Computed values

| crystal | space group | system | theory | result |
|---|---|---|---|---|
| PtNi$_3$Al$_4$ | I4/mmm, #139 | - | rev-vdW-DF2 | N(E) within ~0.4 eV of E$_F$ 0.438 states/eV per atom |
| Cd$_4$FeOTe$_4$ | I$\bar{4}$, #82 | - | PBEsol | N(E) within ~0.4 eV of E$_F$ 0.353 states/eV per atom; spin polarization near E$_F$ -77.74 %; largest atomic spin magnetic moment 3.102 μ_B |
| Ti11PdIr4 | Cc | far pair | r²SCAN | N(E) within ~0.4 eV of E$_F$ 1.071 states/eV per atom |
| FeCoPd$_4$Ni$_{10}$ | C2/m, #12 | - | PBEsol | N(E) within ~0.4 eV of E$_F$ 1.279 states/eV per atom; spin polarization near E$_F$ -52.01 %; G$_{VRH}$ 61.89 GPa; E$_{Hill}$ 169.2 GPa; Γ-point frequency of the computational cell's topmost phonon branch 295.1 cm^-1; largest atomic spin magnetic moment 2.728 μ_B |
| Ga5Al7 | C2/m | - | PBEsol | N(E) within ~0.4 eV of E$_F$ 0.427 states/eV per atom |
| Hf$_8$CN$_7$ | P2/m, #10 | - | HISS | N(E) within ~0.4 eV of E$_F$ 0.168 states/eV per atom |
| Bi2Te3-type In$_2$Te$_3$ | R$\bar{3}$m, #166 | - | LDA | N(E) within ~0.4 eV of E$_F$ 0.397 states/eV per atom |
| W$_2$Ru$_5$Ir | I4/mmm, #139 | - | vdW-DF-cx | N(E) within ~0.4 eV of E$_F$ 0.781 states/eV per atom |